Calculated properties

PET-OMat-S (machine-learned potential) run on InAl2P2As in P3m1, neutral P vacancy (next to 3 Al and 1 In), 24-atom cell, from the pure elements finished: defect formation energy = 3.14 eV
GGA-PBE run on hexagonal Cl₃CsMg, neutral Cl monovacancy (VCl), 30-atom cell, from the pure elements finished: defect formation energy = 4.28 eV
GGA-PBE run on Pb2TiTaO6 in P4/mmm, neutral Ti interstitial, 30-atom cell, from the pure elements finished: defect formation energy = 2.39 eV
PET-MAD-S 1.6 (machine-learned potential) run on Ge₄Si₃Sn in P4̄3m, no. 215, neutral Ge monovacancy (VGe), 32-atom cell, from the pure elements finished: defect formation energy = 2.18 eV